Computed values

DFT (PBEsol) predicts that the (010) surface of ZrRuP (Pnma) (5.8 Å film) has a vacuum work function of 4.12 eV. revPBE predicts that a Fe₂CoNi(110) slab (P4/mmm) (4.1 Å slab) has a vacuum work function of 4.42 eV. DFT (LDA) predicts that the (010) surface of Sn2GeSi (Cm) (8.2 Å film) has a vacuum work function of 4.55 eV. DFT (PBEsol) gives a Ti₅Te₂Se₂(110) slab (C2/m) (6.7 Å slab) a vacuum work function of 3.66 eV. DFT (r2SCAN) predicts that the (111) surface of Cs2TaCl6 (Fm-3m) (18.4 Å film) has a vacuum work function of 3.20 eV. DFT (PBEsol) gives a BaCo₂As₂(101) slab (I4/mmm) (7.4 Å slab) a vacuum work function of 3.86 eV. DFT (PBE) gives a BeTiB(11-20) slab (P-6m2) (8.2 Å slab) a vacuum work function of 4.27 eV. DFT (r2SCAN) predicts that a PtAuSn₈(100) slab (C222) (6.4 Å slab) (remark: doubtful: the cells may differ in a second way, such as a distortion that only some of them made, so their differences needn't come from the stated change) has a vacuum work function of 4.06 eV. PBE+D3(BJ) predicts that a 2D form of CdSnGe₂Te₂ (R3m) (2-layer) (remark: doubtful) has a vacuum work function of 5.49 eV. DFT (PBEsol) predicts that a Ta₂NbCN₂(010) slab (Amm2) (4.6 Å slab) has a vacuum work function of 4.25 eV. WC gives a thin film exposing the (0001) face of Ag (thickness ~7 Å, Cu replacing the outermost Ag atoms) (remark: doubtful) a vacuum work function of 4.77 eV. DFT (PBE) gives a thin film exposing the (100) face of Nb₂Mo₃ (roughly 13 Å in thickness, corresponding to a {211} face of the cubic parent) a vacuum work function of 3.98 eV.